1. alpha-cristobalite SiO$_2$ (space group P4$_1$2$_1$2), uniaxial ε_[001] = -1.5%, ε$_⊥$ = 0: Tersoff (force field) strain energy 0.620 meV/atom, σ$_{uniaxial}$ (tensile > 0) -0.871 GPa
2. hexagonal NiHI (space group P6$_3$/mmc), [0001] axis strained uniaxially by +0.75%: PET-OMAD-S (machine-learned potential) strain energy 0.463 meV/atom, σ$_{uniaxial}$ (tensile > 0) 1.127 GPa
3. trigonal TiSi$_7$C$_8$ (space group P3m1), -4.5% biaxial strain parallel to (0001): GFN1-xTB (tight binding) strain energy 71.11 meV/atom, mean biaxial stress (tension positive) -23.67 GPa
4. rhombohedral MoSeTe (space group R3m), +2.4% biaxial strain parallel to (0001): optB86b-vdW strain energy 13.63 meV/atom, mean biaxial stress (tension positive) 3.896 GPa
5. monoclinic Li$_4$TiCO$_6$ (space group C2), -1% biaxial strain parallel to (001): MACE-MPA-0 (machine-learned potential) strain energy 0.787 meV/atom, mean biaxial stress (tension positive) -1.228 GPa
6. rhombohedral Co$_3$Pd (space group R$\bar{3}$m), -3% biaxial strain parallel to (0001): PET-OMat-S (machine-learned potential) strain energy 31.04 meV/atom, mean biaxial stress (tension positive) -14.16 GPa
7. trigonal Hf$_2$ZrSSe$_5$ (space group P3m1), -1.6% biaxial strain parallel to (0001): PBE+D3(BJ) strain energy 5.587 meV/atom, mean biaxial stress (tension positive) -2.305 GPa
8. NbAs (space group I41md), +1.2% uniaxial strain along [001]: DFT (PBEsol) strain energy 1.147 meV/atom, σ$_{uniaxial}$ (tensile > 0) 1.901 GPa
9. tetragonal TiWAl$_6$ (space group P4/mmm), -2.4% biaxial strain parallel to (001), zero out-of-plane strain: EAM (force field) (remark: doubtful: it relaxed to a cell whose proportions differ from the given one's by over 8%) strain energy 13.77 meV/atom, mean biaxial stress (tension positive) -6.016 GPa
10. hexagonal Mo$_2$CoNiP$_2$ (space group P$\bar{6}$2m), +1.5% shear deformation between [0001] and [1$\bar{1}$00]: DFT (PBE) strain energy 1.066 meV/atom, τ 1.842 GPa
11. tetragonal TiV$_4$Si$_3$ (space group I4/mcm), +1.2% biaxial strain parallel to (001): MACE-MPA-0 (machine-learned potential) strain energy 4.624 meV/atom, mean biaxial stress (tension positive) 4.521 GPa
12. orthorhombic Cs$_2$Pb$_2$Br$_3$I$_3$ (space group Cmmm), -0.75% biaxial strain parallel to (010): SevenNet-0 (machine-learned potential) strain energy 0.746 meV/atom, mean biaxial stress (tension positive) -0.334 GPa
13. Ta2CoNiSi2 (space group R3m), +3.38% shear strain between [11-20] and [1-100]: PET-OMat-S (machine-learned potential) strain energy 5.064 meV/atom, τ 3.168 GPa
14. orthorhombic CdZnO$_2$ (space group Pmc2$_1$), [001] axis strained uniaxially by +3%: DFT (PBE) strain energy 3.960 meV/atom, σ$_{uniaxial}$ (tensile > 0) 3.136 GPa
15. tetragonal Zn$_2$SiO$_4$ (space group I$\bar{4}$2d), -3% biaxial strain parallel to (001), zero out-of-plane strain: rigid-ion Morse (force field) strain energy 18.67 meV/atom, mean biaxial stress (tension positive) -9.163 GPa
16. HfWO5 (space group Pm), +0.75% biaxial strain in the (100) plane: DFT (PBE) strain energy 0.864 meV/atom, mean biaxial stress (tension positive) 1.573 GPa
17. α-W, -0.5% biaxial strain parallel to (110): GFN1-xTB (tight binding) strain energy 1.471 meV/atom, mean biaxial stress (tension positive) -2.821 GPa
18. cubic BN, uniaxial ε_[111] = +3%, ε$_⊥$ = 0: GFN1-xTB (tight binding) strain energy 15.07 meV/atom, σ$_{uniaxial}$ (tensile > 0) 26.48 GPa
19. anatase HfO$_2$ (space group I4$_1$/amd), -1% biaxial strain parallel to (001): vdW-DF strain energy 2.003 meV/atom, mean biaxial stress (tension positive) -2.542 GPa
20. PtSnS (space group P213), +1.12% shear strain between [110] and [001]: DFT (PBEsol) strain energy 0.430 meV/atom, τ 0.641 GPa
21. rhombohedral ZrGe$_2$N$_4$ (space group R3m), [0001] axis strained uniaxially by +3%: PET-OMAD-S+D3(BJ) (machine-learned potential) strain energy 7.015 meV/atom, σ$_{uniaxial}$ (tensile > 0) 6.635 GPa
22. orthorhombic TaNbP$_2$ (space group Imm2), [010] axis strained uniaxially by -1%: DFT (PBE) strain energy 1.331 meV/atom, σ$_{uniaxial}$ (tensile > 0) -2.493 GPa
23. tetragonal CePdGa$_6$ (space group P4/mmm), -3% biaxial strain parallel to (100): r2SCAN meta-GGA strain energy 16.69 meV/atom, mean biaxial stress (tension positive) -5.159 GPa
24. hexagonal LiIO$_3$, [0001] axis strained uniaxially by +1%: DFT (PBEsol) strain energy 0.105 meV/atom, σ$_{uniaxial}$ (tensile > 0) 0.582 GPa